We ran r2SCAN on r2SCAN+rVV10 geometries on a surface Rh atom (bonded to 9 Rh, and to C and Co of the adsorbate; 0.2 Å above the adsorbate-free surface's top heavy atom; one of 2 alike) beside reacted dicobalt hexacarbonyl tert-butylacetylene (split into C10H10Co2O4 (on Rh) and 2 × CO (on Rh)) on clean Rh(111) surface (coverage 1.01 per nm²) (remark: other products may be lower) and found that its ground-state QTAIM charge of Rh is 0.01 e, its Bader charge on core-ionised Rh, counting the hole's positive charge is -0.10 e and its spread of initial-state Rh 3d5/2 binding-energy shifts over like sites (maximum minus minimum) is 0.22 eV.